Computed values

The (010) surface plane of orthorhombic Bi1 Cl1 Mn1 S2 (Pnma) (7.7 Å thick layer) was studied in GGA-PBEsol (remark: not the ground state), where its largest spin moment on one atom equals 4.244 μB.